Calculated properties

Compound, Case, Functional, Density of electronic states g(E) within roughly 0.2 eV on either side of the Fermi level [states/eV per atom]
Mg2Pd2Ga3, "(001) film, about 12 Å thick (on the ordered crystal's own axes)", LDA, 0.363